Crystal; Case; Method; new Pt-N bond length in the product [angstrom]
β-Si3N4(0001) with 6.0 NH2 and 6.0 NH per nm²; reaction N-H* + Pt(MeCp)Me3 → N-Pt(MeCp)Me2* + CH4 (first ligand exchange), 1.50 nm² cell; r2SCAN+rVV10; 2.05